Computed values

| crystal | system | method | remark | solution energy (taking up bixbyite Lu2O3 and giving off monoclinic ZrO2) [eV per Lu] | magnitude of the change on doping in the vacuum-level step [eV] |
|---|---|---|---|---|---|
| a free-standing (-111) film of 6 cation layers cut from monoclinic (P21/c) ZrO2 | bare, doped with 2 Lu for Zr and 1 O vacancy per 44 Å² cell, dopants in the middle layers | r2SCAN+rVV10 | not checked against measurements | 0.737 | 0.04 |